First-principles data

compound; symmetry; case; theory; result
Al2 Cu3 La1; P6/mmm, no. 191; -; GAM; E_form -0.15 eV per atom
Bi1 O2; C2/c, no. 15; ε_[001] = +1%, uniaxial; TM; "energy difference ΔE with respect to the unstrained lattice 0.391 meV atom⁻¹; axial stress under uniaxial loading (tensile positive) 1.181 GPa"